Simulation summary

With r2SCAN+rVV10 and r2SCAN, we obtain for triclinic BaAu2SnSeS3 (space group #1) a strongest Raman line of 53 cm-1, a strongest Raman line percent of area of 20, a strongest Raman line efficiency of 3400 ×10⁻⁹ per cm per sr, a total Raman efficiency of 17000 ×10⁻⁹ per cm per sr and a mean electronic permittivity of 6.58.
Calculations on rhombohedral CsHf2(AsO4)3 (space group #167) with DFT-r2SCAN yield an electronic permittivity of 3.05, an ionic permittivity of 6.53, a refractive index of 1.75, a birefringence of 0.047, a reflectance below the gap of 0.074 and an electronic polarisability of 28.3 Å³ per formula unit.
With r2SCAN+rVV10 and r2SCAN, we obtain for triclinic SnBSe3 (space group #1) (remark: signs depend on the cell's orientation) a piezoelectric stress coefficient (e31) of 0.54 C/m², a piezoelectric stress coefficient (e32) of -0.09 C/m², a piezoelectric stress coefficient (e33) of 0.20 C/m², a piezoelectric stress coefficient (e34) of 0.01 C/m², a piezoelectric stress coefficient (e35) of 0.58 C/m² and a piezoelectric stress coefficient (e36) of -0.18 C/m².
Calculations on tetragonal ZrSiSe (space group #129) with DFT-r2SCAN yield a resistivity at 300 K of 21.0 μΩ cm.